1. Ag2Se (I4/mmm): DFT-LDA ΔE (vs. Cmcm phase) 14.68 meV/atom
2. Ni2Ge (P63/mmc), at 4.5 gigapascals: LDA (VWN) density of states within about 0.2 eV of the Fermi energy 0.597 states/eV per atom
3. ordered Mg0.5Cd0.5Se0.5Te0.5 (Pmm2): DFT (PBEsol) average volume per atom 30.4 Å^3/atom
4. Cd3Na2Te4 (P-43m): DFT (PBEsol) a-axis length 6.708 Å, ρ 4.917 g cm⁻³, mean distance to the closest neighbouring atom 2.893 Å
5. Hf4CP3 (Pmmm): WC density of states within about 0.2 eV of the Fermi energy 0.371 states/eV per atom
6. InBiS2Te (Imm2): DFT (PBE) formation energy from the elements -0.24 eV/atom
7. ZrSi5C4Ge2 (Pmm2): DFT (PBE) average volume per atom 14.6 Å^3/atom
8. BiTl (P4/mmm): PBE+D3 average volume per atom 31.2 Å^3/atom